Calculated properties

Calculations on the reaction RuCpEt(CO)2 → Ru(C5H5)Et(CO)* + CO (RuCpEt(CO)2 = dicarbonyl(cyclopentadienyl)(ethyl)ruthenium) on SiOCH, modeled as methylated amorphous SiO₂ with 2.8 Si-CH₃ and 1.4 OH per nm² (in-plane cell area 1.45 nm², pressure of the gas 10 Pa) with transition-state theory on rev-vdW-DF2//r²SCAN+rVV10 (remark: this method missed its lab check on sticking probabilities; one patch of a glass that a learned potential made; the slab may have a lower form; with estimated vibrations) yield a log10 of the net rate per site in s⁻¹ at 150 °C, ignoring competing reactions of -18.9, a log10 of the net rate per site in s⁻¹ at 250 °C, ignoring competing reactions of -15.4, a log10 of the net rate per site in s⁻¹ at 350 °C, ignoring competing reactions of -13.1 and a log10 of the net rate per site in s⁻¹ at 450 °C, ignoring competing reactions of -11.5.

With transition-state theory on r²SCAN+rVV10, we obtain for the reaction MoCl5 → MoCl4* + Cl* at a full inhibitor layer of aniline (bound by aniline → C6H6N* + H*; 2.7 per nm²) on bare NiSi(010), in the setting Pnma, whose b is the shortest axis (1.13 nm² cell, gas at 10 Pa) (remark: not checked against measurements; an unconfirmed saddle; the product can fall back, so it assumes a further step that takes 1 s; the slab has a lower form; with estimated vibrations) a log10 of the net rate per site in s⁻¹ at 250 °C, ignoring competing reactions of 0.2, a log10 of the net rate per site in s⁻¹ at 400 °C, ignoring competing reactions of 0.1 and a log10 of the net rate per site in s⁻¹ at 550 °C, ignoring competing reactions of 0.1.

Calculations on the reaction Mo(CO)6 → Mo(CO)5* + CO at a full inhibitor layer of 1,2,4-triazole (bound by triazole + NH2* → C2H2N3* + NH3; 3.4 per nm²) on a-Si₃N₄ with 4.3 NH₂/nm² and 4.3 NH/nm² (in-plane cell area 1.16 nm², pressure of the gas 10 Pa) with transition-state theory on ωB97M-V//r²SCAN+rVV10 (remark: not checked against measurements; its edge-sharing tetrahedra may be unusually reactive; one patch of a glass that a learned potential made; the slab has a lower form; with estimated vibrations) yield a log10 of the net rate per site in s⁻¹ at 150 °C, ignoring competing reactions of -11.1, a log10 of the net rate per site in s⁻¹ at 250 °C, ignoring competing reactions of -9.0 and a log10 of the net rate per site in s⁻¹ at 350 °C, ignoring competing reactions of -7.6.

With transition-state theory on rev-vdW-DF2//r²SCAN+rVV10, we obtain for the reaction O-H* + MoO2Br2 → O-MoO2Br* + HBr at a full inhibitor layer of aniline (bound by aniline + OH* → C6H6N* + H2O; 4.5 per nm²), less one molecule per cell, on a-Al₂O₃ (7.2 OH/nm²) (in-plane cell area 1.11 nm², pressure of the gas 10 Pa) (remark: not checked against measurements; from a constrained structure, not a true saddle; one patch of a glass that a learned potential made; the products lie above the transition state; the slab has a lower form; with estimated vibrations) a log10 of the net rate per site in s⁻¹ at 250 °C, ignoring competing reactions of -6.8, a log10 of the net rate per site in s⁻¹ at 400 °C, ignoring competing reactions of -5.5 and a log10 of the net rate per site in s⁻¹ at 550 °C, ignoring competing reactions of -4.6.

With transition-state theory on rev-vdW-DF2//r²SCAN+rVV10, we obtain for the reaction C2F3O2* → CF3* + CO2 at a full inhibitor layer of CF3COOH (bound by CF3COOH → C2O2F3* + ½ H2; 6.1 per nm²) on bare Cu(111) (1.48 nm² cell) (remark: r2SCAN+rVV10 missed its lab check on layers' densities and losses; faster ways of decomposing weren't searched; other bonds change too; with estimated vibrations) a log10 of the net rate per site in s⁻¹ at 150 °C, ignoring competing reactions of -18.2, a log10 of the net rate per site in s⁻¹ at 250 °C, ignoring competing reactions of -12.2, a log10 of the net rate per site in s⁻¹ at 350 °C, ignoring competing reactions of -8.1 and a log10 of the net rate per site in s⁻¹ at 450 °C, ignoring competing reactions of -5.2.

Calculations on the reaction MoOCl4 → MoOCl3* + Cl* at a full inhibitor layer of bis(dimethylamino)dimethylsilane (bound by SiMe2(NMe2)2 → SiC6H17N2* + ½ H2; 2.0 per nm²), less one molecule per cell, on bare (110) face of molybdenum (in-plane cell area 1.54 nm², pressure of the gas 10 Pa) with transition-state theory on r²SCAN+rVV10 (remark: not checked against measurements; other bonds change too; with estimated vibrations) yield a log10 of the net rate per site in s⁻¹ at 250 °C, ignoring competing reactions of 4.2, a log10 of the net rate per site in s⁻¹ at 400 °C, ignoring competing reactions of 4.1 and a log10 of the net rate per site in s⁻¹ at 550 °C, ignoring competing reactions of 4.1.

With transition-state theory on r²SCAN+rVV10, we obtain for the reaction [C2H5S]* + HfCl4 → Cl* + [C2H5S]HfCl3 at a full inhibitor layer of ethanethiol (bound by EtSH + OH* → C2H5S* + H2O; 3.3 per nm²) on a-HfO₂ (6.7 OH/nm²) (in-plane cell area 1.19 nm², pressure of the gas 10 Pa) (remark: not checked against measurements; from a constrained structure, not a true saddle; in the adsorbed product the ligand only bridges to the surface; one patch of a glass that a learned potential made; the constraint may raise the top; the products lie above the transition state; with estimated vibrations) a log10 of the net rate per site in s⁻¹ at 150 °C, ignoring competing reactions of 1.8, a log10 of the net rate per site in s⁻¹ at 250 °C, ignoring competing reactions of 3.6 and a log10 of the net rate per site in s⁻¹ at 350 °C, ignoring competing reactions of 3.1.

With transition-state theory on ωB97M-V//r²SCAN+rVV10, we obtain for the reaction O-H* + MoO2Cl2 → O-MoO2Cl* + HCl on a-TiO₂ (4.1 OH/nm²) (in-plane cell area 1.46 nm², pressure of the gas 10 Pa) (remark: r2SCAN+rVV10 missed its lab check on sticking probabilities; a higher saddle may lie on the way; one patch of a glass that a learned potential made) a log10 of the net rate per site in s⁻¹ at 150 °C, ignoring competing reactions of 4.3, a log10 of the net rate per site in s⁻¹ at 250 °C, ignoring competing reactions of 4.2, a log10 of the net rate per site in s⁻¹ at 350 °C, ignoring competing reactions of 4.2 and a log10 of the net rate per site in s⁻¹ at 450 °C, ignoring competing reactions of 4.0.

Calculations on the reaction MoO2Br2 → MoOBr2* + O* on bare Ru(0001) (1.01 nm² cell, gas at 10 Pa) with transition-state theory on r²SCAN+rVV10 (remark: this method missed its lab check on sticking probabilities; a higher saddle may lie on the way; a lower path may exist; a structure isn't fully relaxed; other bonds change too; the adsorbed molecule has a nearly broken bond; the product can fall back, so it assumes a further step that takes 1 s; with estimated vibrations) yield a log10 of the net rate per site in s⁻¹ at 150 °C, ignoring competing reactions of -5.7, a log10 of the net rate per site in s⁻¹ at 250 °C, ignoring competing reactions of -2.4, a log10 of the net rate per site in s⁻¹ at 350 °C, ignoring competing reactions of -1.7 and a log10 of the net rate per site in s⁻¹ at 450 °C, ignoring competing reactions of -1.4.

Calculations on the reaction Si-H* + HfCl4 → Si-Cl* + HfHCl3 at a full inhibitor layer of butylphosphonic acid (bound by BuPO3H2 + H* → PC4H10O3* + H2; 5.1 per nm²), less one molecule per cell, on H/Si(100)-(2×1) at one H per dimer atom (in-plane cell area 1.18 nm², pressure of the gas 10 Pa) with transition-state theory on rev-vdW-DF2//r²SCAN+rVV10 (remark: not checked against measurements; with estimated vibrations) yield a log10 of the net rate per site in s⁻¹ at 150 °C, ignoring competing reactions of -13.7, a log10 of the net rate per site in s⁻¹ at 250 °C, ignoring competing reactions of -11.2 and a log10 of the net rate per site in s⁻¹ at 350 °C, ignoring competing reactions of -9.4.

With transition-state theory on optB88-vdW//r²SCAN+rVV10, we obtain for the reaction iPrOH → C3H7O* + H* (by C-H scission; iPrOH = isopropanol) on bare (110) face of tungsten (in-plane cell area 1.13 nm², pressure of the gas 10 Pa) (remark: r2SCAN+rVV10 missed its lab check on sticking probabilities; a lower path may exist; assumes that the H is carried off; with estimated vibrations) a log10 of the net rate per site in s⁻¹ at 150 °C, ignoring competing reactions of 4.4, a log10 of the net rate per site in s⁻¹ at 250 °C, ignoring competing reactions of 4.0, a log10 of the net rate per site in s⁻¹ at 350 °C, ignoring competing reactions of 3.5 and a log10 of the net rate per site in s⁻¹ at 450 °C, ignoring competing reactions of 3.1.

With transition-state theory on r²SCAN+rVV10, we obtain for the reaction [C5H4N]* + MoO2Cl2 → Cl* + [C5H4N]MoO2Cl* at a full inhibitor layer of pyridine (bound by pyridine → C5H4N* + ½ H2; 4.5 per nm²), less one molecule per cell, on bare TiN(100) surface (in-plane cell area 1.78 nm², pressure of the gas 10 Pa) (remark: not checked against measurements; from a constrained structure, not a true saddle; in the adsorbed product the ligand only bridges to the surface; the adsorbed precursor is ionized, so this holds only at about one per cell; the product can fall back, so it assumes a further step that takes 1 s; the top may be a constrained point on the way into the layer; with estimated vibrations) a log10 of the net rate per site in s⁻¹ at 250 °C, ignoring competing reactions of -4.3, a log10 of the net rate per site in s⁻¹ at 400 °C, ignoring competing reactions of -6.5 and a log10 of the net rate per site in s⁻¹ at 550 °C, ignoring competing reactions of -7.8.